Simulation summary

compound, symmetry, case, theory, remark, max. atomic spin moment ms [μ_B]
orthorhombic Al6 Lu1 Mn6, "Immm, no. 71", -, DFT (PBE), -, 1.780
W3MoCrN5, P3m1, -0.5% uniaxial strain along [0001], DFT (PBEsol), doubtful, 0.600